DFT results

r2SCAN+rVV10 run on cubic HoRh(100) covered by cubic Pt(111), fit 4 finished: work of separation = 4.84 J/m^2, shortest nearest-neighbour distance across the interface = 2.68 angstrom, work function of the film minus that of the substrate = 2.23 eV
r2SCAN+rVV10 run on orthorhombic Au2O3(010) covered by tetragonal Hf5Te4(100) (remark: this method failed a lab check: work of separation) finished: work of separation = 3.36 J/m^2